Calculated properties

1. Cr3Se4 in P-1, Cr-site Ti (Ti_Cr) (site 1 of 2), 1 out of 12: vdW-DF (remark: doubtful: it includes the strain energy of another functional's geometry) substitution energy E_sub -1.21 eV